First-principles data

When SrPd2P4 [I4/mmm] is calculated with LAK (remark: doubtful: it includes the strain energy of another functional's geometry), the enthalpy of formation is -0.61 eV/atom. We ran optB88-vdW on Pd2TaHf3Si4 [Cm] (remark: doubtful: it includes the strain energy of another functional's geometry) and found that its enthalpy of formation is -0.68 eV/atom. When ordered Hf0.5Ti1.5GeC3 [P3m1] is calculated with HSE06 hybrid DFT (remark: doubtful: it includes the strain energy of another functional's geometry), the enthalpy of formation is -0.02 eV/atom. We ran DFT-LDA on HfZrPtSe6 [Cm] (remark: doubtful: it includes the strain energy of another functional's geometry) and found that its enthalpy of formation is -0.97 eV/atom.